Simulation summary

ordered CaCuP0.5As0.5 in P-6m2, neutral P vacancy (V_P), 24-atom cell by DFT (PBEsol) (remark: doubtful) => density of electronic states g(E) within roughly 0.4 eV on either side of the Fermi level 0.294 states/eV per atom
ordered In0.6Ga0.4Te in C2/m by mBEEF => density of electronic states g(E) within roughly 0.4 eV on either side of the Fermi level 0.409 states/eV per atom
VFeIrRh in I-4m2, substitutional Ni impurity at the Fe site (Ni_Fe), 1 in 8 by r2SCAN meta-GGA (remark: doubtful) => density of electronic states g(E) within roughly 0.4 eV on either side of the Fermi level 0.766 states/eV per atom, electron spin polarization in an energy window around E_F -1.27 %, M_tot per cell 3.048 μ_B, max. atomic spin moment m_s 3.147 μ_B
Mn5Ga6 in Immm by DFT (PBEsol) => density of electronic states g(E) within roughly 0.4 eV on either side of the Fermi level 0.671 states/eV per atom, electron spin polarization in an energy window around E_F -36.02 %, max. atomic spin moment m_s 2.457 μ_B
Ag2Zn3Al2 in C2/m, substitutional Cd impurity at the Al site (Cd_Al), 1 in 8 by mBEEF => density of electronic states g(E) within roughly 0.4 eV on either side of the Fermi level 0.307 states/eV per atom
Sc4Au2AgGa in R-3m by r2SCAN meta-GGA => density of electronic states g(E) within roughly 0.4 eV on either side of the Fermi level 0.730 states/eV per atom
diiron silicide in P4/mmm, substitutional Os impurity at the Fe site (Os_Fe) (next to 12 Fe and 2 Si), 1 in 16 by r2SCAN meta-GGA (remark: doubtful: it relaxed to a cell whose proportions differ from the given one's by over 8%) => density of electronic states g(E) within roughly 0.4 eV on either side of the Fermi level 0.608 states/eV per atom, electron spin polarization in an energy window around E_F -12.16 %, M_tot per cell 20.86 μ_B, max. atomic spin moment m_s 2.869 μ_B
Sr2MgIr3Sb4 in P-4m2, neutral Sb-on-Ir antisite defect (Sb_Ir) (4-fold site), 30-atom cell by HSE06 hybrid DFT => density of electronic states g(E) within roughly 0.4 eV on either side of the Fermi level 0.312 states/eV per atom
Hf3P in Cmcm by rMS-RPBEl => density of electronic states g(E) within roughly 0.4 eV on either side of the Fermi level 0.653 states/eV per atom
Mn4CoTe6 in R-3 by r2SCAN meta-GGA => density of electronic states g(E) within roughly 0.4 eV on either side of the Fermi level 0.374 states/eV per atom, electron spin polarization in an energy window around E_F 87.89 %, max. atomic spin moment m_s 4.376 μ_B
VRh7 in Fm-3m, neutral Rh vacancy (Vac_Rh) (next to 10 Rh and 2 V), 32-atom cell by r²SCAN+SOC => density of electronic states g(E) within roughly 0.4 eV on either side of the Fermi level 1.097 states/eV per atom
tetragonal VIr by BEEF-vdW => density of electronic states g(E) within roughly 0.4 eV on either side of the Fermi level 1.093 states/eV per atom